Simulation summary

According to PBE, cubic TiSrO$_{3}$ (+3% equibiaxial strain in (001)) has an energy relative to the unstrained cell of 21.93 meV/atom and a mean in-plane stress, positive in tension of 8.920 GPa.
According to r2SCAN, Ni4Sb3S5 [R3] (on the lattice of Ni4As3S5) has a density of states within about 0.4 eV of the Fermi level of 0.473 states/eV per atom.